Computed values

cubic Na5C3N6 (#229), neutral N vacancy (V_N), 28-atom cell, μ_i = μ_i(pure element)
functional: MACE-MPA-0 (machine-learned potential)
formation energy: 0.34 eV

HfZrTiGeO8 (I-4), neutral O vacancy (next to 1 Ge), 24-atom cell, from the pure elements
functional: PBEsol
formation energy: 3.98 eV

cubic yttrium hexaboride (#221), neutral B vacancy (V_B), supercell size: 28 atoms, chemical potential limit: Y-rich
functional: LDA
remark: doubtful: it includes the strain energy of another functional's geometry
formation energy: 2.53 eV

trigonal MoWS3Te (#156), neutral S vacancy (V_S) (site 6 of 6), 48-atom cell, μ_i = μ_i(pure element)
functional: PBE+D3(BJ)
formation energy: 3.53 eV

tetragonal europium iron arsenide (#139), neutral As vacancy (V_As), 25-atom cell, μ_i = μ_i(pure element)
functional: PET-OMat-S (machine-learned potential)
formation energy: 2.83 eV

Zn6S2Se3Te (P3m1), neutral Zn vacancy (site 5 of 6), 36-atom cell, from the pure elements
functional: SCAN
remark: doubtful: it includes the strain energy of another functional's geometry
formation energy: 1.75 eV

monoclinic Sn4Au (#15), neutral interstitial N atom (N_i), 30-atom cell, μ_i = μ_i(pure element)
functional: PET-OMAD-S (machine-learned potential)
formation energy: 1.12 eV

trigonal Cd3S2Se (#156), neutral Cd self-interstitial (Cd_i), 24-atom cell, μ_i = μ_i(pure element)
functional: MACE-MPA-0 (machine-learned potential)
formation energy: 1.90 eV

rhombohedral gallium phosphide (#166), neutral P-on-Ga antisite defect (P_Ga), supercell size: 28 atoms, chemical potential limit: Ga-rich
functional: SCAN
remark: doubtful: it includes the strain energy of another functional's geometry
formation energy: 3.11 eV

monoclinic AlIn2ScN4 (#12), neutral Sc vacancy (V_Sc), 32-atom cell, μ_i = μ_i(pure element)
functional: PBE
remark: doubtful: it includes the strain energy of another functional's geometry
formation energy: 8.53 eV

CuPt-ordered InGaP2 (R3m), neutral P vacancy (next to 3 Ga and 1 In), 28-atom cell, from the pure elements
functional: SevenNet-l3i5 (machine-learned potential)
formation energy: 2.59 eV

hexagonal tantalum carbide (#194), neutral C vacancy (V_C), supercell size: 32 atoms, chemical potential limit: C-rich
functional: PET-OMat-S (machine-learned potential)
formation energy: 1.70 eV

GaAlO3 (R32), neutral Al vacancy, 40-atom cell, from the pure elements
functional: PET-OMat-S (machine-learned potential)
formation energy: 11.58 eV

Hf4Ni4Si3Ge (P-43m), neutral Ge interstitial, 24-atom cell, from the pure elements
functional: PBEsol
remark: doubtful: it includes the strain energy of another functional's geometry
formation energy: 3.15 eV

hexagonal Ti2P (#189), neutral Ti vacancy (V_Ti) (11-fold site), supercell size: 27 atoms, chemical potential limit: P-rich
functional: LDA
remark: doubtful: it includes the strain energy of another functional's geometry
formation energy: 1.02 eV

cubic indium phosphide (#216), neutral P vacancy (V_P), supercell size: 32 atoms, chemical potential limit: P-rich
functional: r2SCAN
formation energy: 3.17 eV

In4Sb3As (P-43m), neutral Sb-on-As antisite, 32-atom cell, from the pure elements
functional: PET-OMat-S (machine-learned potential)
formation energy: 0.16 eV

Cs2HgO2 (I4/mmm), neutral Cs vacancy, under -2% of biaxial strain in the (001) plane, 25-atom cell, from the pure elements
functional: MACE-MPA-0 (machine-learned potential)
formation energy: 2.11 eV

GeSiC2 (P-6m2), neutral C vacancy (next to 3 Si), 36-atom cell, from the pure elements
functional: MACE-MPA-0 (machine-learned potential)
remark: doubtful: it includes the strain energy of another functional's geometry
formation energy: 2.30 eV

triclinic Al2Ga4InSb7 (#1), neutral Sb vacancy (V_Sb) (site 2 of 7), 28-atom cell, μ_i = μ_i(pure element)
functional: PBE
formation energy: 2.14 eV

orthorhombic Ga2In2P3As (#25), neutral In-on-As antisite defect (In_As), 32-atom cell, μ_i = μ_i(pure element)
functional: PBE
remark: doubtful: it includes the strain energy of another functional's geometry
formation energy: 2.32 eV

orthorhombic Al4Cu2CoIr (#35), neutral Co vacancy (V_Co), 32-atom cell, μ_i = μ_i(pure element)
functional: SevenNet-l3i5 (machine-learned potential)
formation energy: 1.24 eV

monoclinic Ni2PtIrSi4 (#6), neutral Ni self-interstitial (Ni_i), 32-atom cell, μ_i = μ_i(pure element)
functional: PBE
remark: doubtful: it includes the strain energy of another functional's geometry
formation energy: 0.88 eV

tetragonal ZnCd3S4 (#111), neutral S vacancy (V_S), biaxially strained by -0.5% in the (001) plane, supercell of 32 atoms, pure-element chemical potentials
functional: PBEsol
formation energy: 2.53 eV

trigonal SiGe (#156), neutral Si vacancy (V_Si) (site 1 of 3), Ge-rich limit, 24-atom supercell under +1.5% (0001) biaxial strain ({111} of the parent cubic lattice)
functional: LDA
remark: doubtful: it includes the strain energy of another functional's geometry
formation energy: 2.55 eV

monoclinic SiGe5N8 (#6), neutral Ge vacancy (V_Ge) (site 3 of 5), 28-atom cell, μ_i = μ_i(pure element)
functional: MACE-MPA-0 (machine-learned potential)
formation energy: 8.75 eV

cubic Hf5SiN8 (#216), neutral Si-on-N antisite defect (Si_N) (next to 4 Hf), 28-atom cell, μ_i = μ_i(pure element)
functional: LDA
remark: doubtful: it includes the strain energy of another functional's geometry
formation energy: 4.59 eV

orthorhombic SnPbSSe (#25), neutral Pb vacancy (V_Pb), 32-atom cell, μ_i = μ_i(pure element)
functional: r2SCAN
remark: doubtful
formation energy: 1.54 eV

orthorhombic SnSi4Ge5 (#44), neutral Sn-on-Ge antisite defect (Sn_Ge) (site 1 of 5), 30-atom cell, μ_i = μ_i(pure element)
functional: PBEsol
formation energy: 0.30 eV

trigonal PtHfSe4 (#164), neutral Pt vacancy (V_Pt), 24-atom cell, μ_i = μ_i(pure element)
functional: SevenNet-l3i5 (machine-learned potential)
remark: doubtful: it includes the strain energy of another functional's geometry
formation energy: 2.23 eV

Ti2Pt2GeSi (R3m), neutral Si vacancy, 24-atom cell, from the pure elements
functional: MACE-MPA-0+D3(BJ) (machine-learned potential)
formation energy: 3.58 eV

SbBN2 (P-3m1), neutral Sb vacancy, 32-atom cell, from the pure elements
functional: rev-vdW-DF2
formation energy: 1.36 eV